With r2SCAN + spin-orbit coupling, we obtain for electrons as charge carriers in NaTbO₂ [I4₁/amd] a Seebeck coefficient at 300 K (doping 1e+18 per cm³) of -400 μV/K, a Seebeck coefficient at 300 K (doping 1e+19 per cm³) of -218 μV/K, a Seebeck coefficient at 300 K (doping 1e+20 per cm³) of -100 μV/K and a Seebeck coefficient at 300 K (doping 1e+21 per cm³) of -27 μV/K.